Computed values

With transition-state theory on ωB97M-V//r²SCAN+rVV10 with a CCSD(T) cluster correction, we obtain for the etch step (*O)SiF3 + HF(g) → *OH + SiF4(g) (HF breaking the last Si-O back bond; once the site has reacted with 2 HF) on amorphous SiO2 (4.1 OH/nm²) (one Si at the site coordinated before the step to F at 1.56, 1.57 and 1.57 Å and O at 1.60 Å, 1.45 nm² simulation cell) (remark: r2SCAN+rVV10 missed its lab check on barriers; a lower path may exist; one patch of a glass that a learned potential made; one site of one small amorphous model; the surface is metastable, as it has a lower form) a log10 of the rate of crossing the barrier in s⁻¹ (from the gas at 1 Torr, per free site, 25 °C) of -13.5, a log10 of the rate of crossing the barrier in s⁻¹ (from the gas at 1 Torr, per free site, 250 °C) of -6.7, a log10 of the rate of crossing the barrier in s⁻¹ (from the gas at 1 Torr, per free site, 600 °C) of -3.1, a log10 of the rate constant of crossing the barrier in s⁻¹ (from the adsorbed state, 25 °C) of -10.0, a log10 of the rate constant of crossing the barrier in s⁻¹ (from the adsorbed state, 250 °C) of -0.4 and a log10 of the rate constant of crossing the barrier in s⁻¹ (from the adsorbed state, 600 °C) of 4.7. With r²SCAN+rVV10, we obtain for La-doped polar orthorhombic ZrO2 (Pca2₁) with La on 12.5% of cation sites, compensating vacancies on 3.12% of O sites, and the dopants filling adjacent cation planes normal to b in turn (Zr28La4O62 cell at zero stress, coherent polarization reversal along the Pbcm pathway, O ions moving across the cation planes) (remark: this method missed its lab check; includes an atom's hop to another site; real films switch at far lower fields) an intrinsic coercive field from the path's steepest slope (forward) of 16.1 MV/cm and an intrinsic coercive field from the path's steepest slope (backward) of 12.7 MV/cm. With harmonic transition-state theory on r²SCAN+rVV10//rev-vdW-DF2, we obtain for the reaction Si2* → 2 Si* on Si-terminated Mo3Si(110) (remark: the same calculation in rev-vdW-DF2 missed its lab check on barriers) a log10 of the forward rate constant in s⁻¹ (200 °C) of 7.2, a log10 of the forward rate constant in s⁻¹ (300 °C) of 8.2, a log10 of the forward rate constant in s⁻¹ (400 °C) of 8.9 and a log10 of the backward rate constant in s⁻¹ (300 °C, per site at unit coverages) of 8.5. Calculations on SiH3OCH(CH2N(CH3)2)(CH3)(a) fragmentation to SiH2OCH(CH2N(CH3)2)(CH3)(a) + H(a) on (111)-oriented NiSi2 with a terminating layer of Si with RPBE//rev-vdW-DF2 (remark: it probably has a faster way to split) yield an energy of the transition state relative to the gas-phase reactant of 1.38 eV. With r²SCAN-D4//ωB97X-D3(BJ), we obtain for the gas-phase dissociative ionization e⁻ + HfHF3 → HfF3⁺ + H + 2 e⁻ (remark: not checked against measurements) a thermochemical threshold energy at 0 K of 11.34 eV. With DFT (LDA), we obtain for wurtzite-type Al0.75Sc0.25N containing Zr at 6.25% of cation sites and charge-balancing cation vacancies at 2.08% of cation sites ((0001) thin film under +1% biaxial strain, one quasirandom Al32Sc12Zr3N48 supercell) (remark: not checked against measurements) a lattice constant a of 3.293 Å and a lattice constant c of 4.789 Å. Calculations on the gas-phase ion-pair formation e⁻ + Ge(OEt) → Ge⁻ + OEt⁺ (rearranged) + e⁻ with ωB97M-V//ωB97X-D3(BJ) (remark: not checked against measurements) yield a thermochemical threshold energy at 0 K of 8.73 eV. Calculations on the gas-phase dissociative ionization e⁻ + ZrCl3(OPh) → ZrCl3 + OPh⁺ + 2 e⁻ with B2GP-PLYP-D3(BJ)//ωB97X-D3(BJ) (remark: not checked against measurements) yield a thermochemical threshold energy at 0 K of 12.92 eV. With HSE06 ΔSCF on r²SCAN geometries, we obtain for a-InZnO (In:Zn = 1:1) (pristine, quenched model 1) (remark: such values missed their lab check; a learned potential made the glass) a change in the mean binding-energy difference O 1s less In 3d (relative to crystalline In2O3) of -0.01 eV and a change in the mean binding-energy difference O 1s less Zn 2p (relative to crystalline ZnO) of -0.53 eV. Calculations on a C atom (bonded to 3 H and C; one of 3 alike) of gaseous tris(ethylcyclopentadienyl)yttrium (Y(EtCp)3) (single molecule in vacuum) with r²SCAN ΔSCF on r²SCAN+rVV10 geometries (remark: its lab check passed, but lacked some of these elements) yield a core-level C 1s binding energy (from the vacuum level, calibrated to one measured line) of 290.39 eV, a core-level C 1s binding-energy shift (relative to C bonded to 4 H in gaseous CH4) of -0.45 eV, an initial-state part of the C 1s shift (relative to C bonded to 4 H in gaseous CH4) of 0.56 eV and a final-state (screening) part of the C 1s shift (relative to C bonded to 4 H in gaseous CH4) of -1.01 eV. With scalar-relativistic PBE0, we obtain for an isolated Na⁰–Xe⁰ atom pair (zero of energy at infinitely separated atoms, lowest electronic state obtained) (remark: not checked against measurements) an interaction energy (1.2 Å apart) of 51.00 eV, an interaction energy (1.3 Å apart) of 36.84 eV, an interaction energy (1.4 Å apart) of 27.06 eV, an interaction energy (1.5 Å apart) of 19.97 eV, an interaction energy (1.6 Å apart) of 14.71 eV and an interaction energy (1.8 Å apart) of 7.851 eV. Calculations on an O atom (of a hydroxyl; neighbours Ga at 2.07 Å (which has 5 O), Zn at 2.15 Å (4 O), In at 2.46 Å (5 O); H at 0.970 Å; 0.97 Å from the defect) at interstitial H (charge -1; as a hydroxyl; nearest metals Ga at 2.4 Å, Zn at 2.6 Å, In at 2.8 Å, Zn at 3.3 Å and Zn at 3.4 Å) in amorphous InGaZnO4 with a low mass density of 4.75 g cm⁻³ with LAK ΔSCF on r²SCAN geometries (remark: a learned potential made the glass; metals trap two of the electrons, and in HSE06 such forms are almost never as stable as charge +1; includes a lasting rearrangement of the glass; without the cell's charged background, about 0.2 eV higher per unit of positive charge) yield a core-level O 1s binding-energy shift (relative to its element's mean in the defect-free film) of 1.47 eV.